CsHF (C2/m), Ba replacing Cs (BaCs), 1 in 8 by PBEsol -> mean dopant–neighbour distance over the 5 closest atoms 2.553 Å, relative change in volume per atom 31.19 %
Ti2Al2Hf2C5 (R-3m), Si replacing C (SiC) (5-fold site), 1 in 15 by r2SCAN (remark: doubtful: the cells may differ in a second way, such as a distortion that only some of them made, so their differences needn't come from the stated change) -> mean dopant–neighbour distance over the 5 closest atoms 2.509 Å, relative change in volume per atom 0.564 %
YB6 (Pm-3m), Al replacing B (AlB), 1 in 24 by r2SCAN -> mean dopant–neighbour distance over the 5 closest atoms 2.011 Å, relative change in volume per atom 6.806 %
Ti2CoCu3Al2 (Pm), Ga substituting for Al (5-fold site), 1 in 8 by r2SCAN (remark: doubtful: the result may have an error that comes from the set-up or the analysis) -> mean dopant–neighbour distance over the 5 closest atoms 2.529 Å
Ag2S2O7 (P-1), Zn replacing Ag (ZnAg) (5-fold site), 1 in 8 by PBEsol -> mean dopant–neighbour distance over the 5 closest atoms 2.064 Å, relative change in volume per atom 4.735 %
Mg3Nb6O11 (P-3m1), Ni replacing Nb (NiNb), 1 in 12 by r2SCAN (remark: doubtful: the result may have an error that comes from the set-up or the analysis) -> mean dopant–neighbour distance over the 5 closest atoms 2.330 Å
Y3ScO6 (Cmc21), Al replacing Sc (AlSc), 1 in 4 by HSE06 (remark: doubtful: a label or description may not fit the structure that was computed) -> mean dopant–neighbour distance over the 5 closest atoms 2.049 Å
LiCl2 (P-1), Mg replacing Li (MgLi), 1 in 8 by PBEsol -> mean dopant–neighbour distance over the 5 closest atoms 2.614 Å, relative change in volume per atom 2.366 %